clean (110) facet of W, reaction HfCl4 → HfCl3* + Cl* at a full inhibitor layer of phenylphosphonic acid (bound by PhPO3H2 → PC6H6O3* + ½ H2; 2.0 per nm²), 1.48 nm² cell
functional: r2SCAN+rVV10
r‡(Hf–Cl) for the reacting atoms: 3.42 Å
r‡(Cl–W) for the reacting atoms: 2.42 Å

clean (0001) facet of Ru, reaction HfCl4 → HfCl3* + Cl* at a full inhibitor layer of butyltrihydroxysilane (bound by Si(nBu)(OH)3 → SiC4H11O3* + ½ H2; 5.1 per nm²), less one molecule per cell,, 1.57 nm² cell
functional: r2SCAN+rVV10
remark: the reference layer relaxed to a lower form
r‡(Hf–Cl) for the reacting atoms: 3.67 Å
r‡(Hf–Ru) for the reacting atoms: 4.56 Å
r‡(Cl–Ru) for the reacting atoms: 4.15 Å

pristine Si–Co–Si trilayer-terminated CoSi$_{2}$(111), reaction HfCl4 → HfCl3* + Cl* at a full inhibitor layer of (dimethylamino)trimethylsilane (bound by SiMe3(NMe2) → SiC5H14N* + H*; 2.7 per nm²), 1.10 nm² cell
functional: r2SCAN+rVV10
remark: a surface atom is drawn up, over an unknown barrier
r‡(Hf–Cl) for the reacting atoms: 4.09 Å
r‡(Cl–Si) for the reacting atoms: 2.75 Å